Calculated properties

## short-circuited TiN(111)/Hf0.5Zr0.5O2(001)/TiN(111) capacitor with a polar Pca2_1 film and Ti-terminated electrodes, 8 cation planes thick, ordered alloy, rock-salt TiN strained to fit the film, abrupt single-domain model, polarization counted from cubic fluorite, with Ti in place of all the outermost cations at its top interface, polarized away from the top interface
LDA on r²SCAN+rVV10 geometries results
remark: the same calculation in HSE06 missed its lab check; the film became distorted at an interface
conduction-band offset from the electrode Fermi level (P toward the interface): 0.32 eV

## short-circuited TiN(111)/wz-Al0.67Sc0.33N(0001)/TiN(111) heterostructure with each electrode terminated by its Ti plane, d = 8 cation planes, chain-ordered alloy, rock-salt TiN strained to the film, ideal abrupt interfaces, one domain, Pt for the metal of the first electrode plane at the top interface, polarized away from the top interface
LDA on r²SCAN+rVV10 geometries results
remark: the same calculation in HSE06 missed its lab check; the electrode is strained by up to 5.6%; an electrode reconstructed
Φ_n (P pointing away from the interface): 1.38 eV
conduction-band offset from the electrode Fermi level (P toward the interface): 1.35 eV
depth of the valence-band maximum below the electrode Fermi level (P away from the interface): 1.40 eV
hole Schottky barrier height with polarization pointing toward the interface: 1.44 eV

## a shorted capacitor of polar (Pca21) ZrO2 (001) between W(110) electrodes, 8 cation planes thick, bcc W strained to fit the film, abrupt single-domain model, polarization counted from cubic fluorite, with 1/2 O added for each outermost cation at its top interface, polarized toward the top interface
RPBE on r²SCAN+rVV10 geometries results
remark: the same calculation in HSE06 missed its lab check
Φ_n (P pointing away from the interface): 1.34 eV
conduction-band offset from the electrode Fermi level (P toward the interface): 1.09 eV
depth of the valence-band maximum below the electrode Fermi level (P away from the interface): 2.62 eV
hole Schottky barrier height with polarization pointing toward the interface: 2.86 eV